First-principles data

Formula & Symmetry & Case & experiment & Theory & Result \\
\hline
hexagonal diamond Si & - & - & - & GFN1-xTB (tight binding) & lowest q = 0 optical phonon frequency ν_opt (minus sign if imaginary) 89.94 1/cm \\
Pb2SeTe & R-3m & at 1 GPa & - & PBEsol & lowest q = 0 optical phonon frequency ν_opt (minus sign if imaginary) 54.90 1/cm \\
MgInGaO4 & Imma & - & - & MACE-MPA-0 (machine-learned potential) & lowest q = 0 optical phonon frequency ν_opt (minus sign if imaginary) 87.76 1/cm \\
Cd2MgS3 & I-4m2 & using the Cd2MgSe3 cell parameters & - & PBEsol & lowest q = 0 optical phonon frequency ν_opt (minus sign if imaginary) 57.06 1/cm \\
GeGa2Te4 & - & 2D sheet & - & MACE-MPA-0 (machine-learned potential) & lowest q = 0 optical phonon frequency ν_opt (minus sign if imaginary) -51.26 1/cm \\
hexagonal CdS & - & - & - & PBEsol & lowest q = 0 optical phonon frequency ν_opt (minus sign if imaginary) 43.17 1/cm \\
Heusler VFe2Al & - & - & - & r2SCAN & lowest q = 0 optical phonon frequency ν_opt (minus sign if imaginary) 253.7 1/cm \\
ErYHgCd & F-43m & - & - & PET-OMat-S (machine-learned potential) & lowest q = 0 optical phonon frequency ν_opt (minus sign if imaginary) 56.58 1/cm \\
CoTiAl2 & P4/mmm & - & - & PET-OMat-S (machine-learned potential) & lowest q = 0 optical phonon frequency ν_opt (minus sign if imaginary) 189.5 1/cm \\
SrCaF4 & R-3m & under biaxial strain of -1.5% in the (0001) plane & - & PBE & lowest q = 0 optical phonon frequency ν_opt (minus sign if imaginary) 116.2 1/cm \\
geikielite (MgTiO3) & R-3 & - & refractive index 2.19 (geikielite (hexagonal), mean index) & PBEsol & lowest q = 0 optical phonon frequency ν_opt (minus sign if imaginary) 223.4 1/cm; one-third of the trace of the high-frequency dielectric tensor 4.743; n∞ (orientational average) 2.178; signed birefringence (nε − nω) -0.301 \\
SnGeSi6 & P-42m & at 1 GPa & - & PBE & lowest q = 0 optical phonon frequency ν_opt (minus sign if imaginary) 77.88 1/cm \\